compound & symmetry & functional & result \\
\hline
KBa3Cr8As8 & P-1 & PBE & net spin moment 0.00 Bohr magnetons per atom \\
K2NaCrF6 & Fm-3m & PBE+U & maximum local spin moment 2.900 μB \\